Computed values

According to r2SCAN, Y2NpS3 in I4/mmm has a bulk modulus of 95 GPa.